When the hexagonal La3AlN (10-11) surface (#194) is calculated with DFT-r2SCAN, the work function is 2.93 eV.
When rhombohedral NaAlSnP2 (#160) is calculated with the RPA on parting layers (on PBEsol's orbitals, with r2SCAN+rVV10's spacing and relaxation), the ACFDT-RPA exfoliation energy E_exf is 77.2 meV/Å^2.
When NiIrSi (F-43m) is calculated with DFT-r2SCAN, the average volume per atom is 13.4 Å3/atom.
We ran DFT-r2SCAN on tetragonal Zn3BeO4 (#121) and found that its average volume per atom is 10.3 Å3/atom.
When cubic Pd9Se8 (#225) is calculated with DFT-r2SCAN, the average volume per atom is 21.0 Å3/atom.
When tetragonal Fe6Co4AuGa (#123) is calculated with DFT-r2SCAN, the magnetic moment is 0.00 μB/atom.
When trigonal ordered Ga0.75Al0.25Te (#156) is calculated with DFT-HSE06, the calculated electronic band gap is 1.10 eV.
When Nb2Si (P6222) is calculated with DFT-PBEsol, the mean energy for a set of vacant lattice sites is 2.89 eV.
When Sr2YN2 (R-3m) is calculated with r2SCAN+rVV10, the G-modulus is 16 GPa and the Young's modulus E is 44 GPa.
When monoclinic Nb2VSe4 (#11) is calculated with DFT-r2SCAN, the magnetic moment is 0.00 μB/atom.
When tetragonal Sc5InN5 (#123) is calculated with DFT-r2SCAN, the bulk modulus K is 128 GPa.
When Ca6PtGa2 (P-62m) is calculated with DFT-r2SCAN, the formation energy from the elements is -0.50 eV per atom.